film of AgHf on amorphous ZrO2 by r2SCAN with HSE06 band edges (remark: a learned potential made the glass; doubtful) -> φBp 4.211 eV